Computed values

[r2SCAN+rVV10 with HSE06 band edges] bilayer with platinum diselenide on top of antimony telluride: conduction-band edge of PtSe2 above that of Sb2Te3 = 0.452 eV
[r2SCAN+rVV10 with HSE06 band edges] Mo0.5W0.5Se2 on SnS: conduction-band edge of Mo0.5W0.5Se2 above that of SnS = -0.690 eV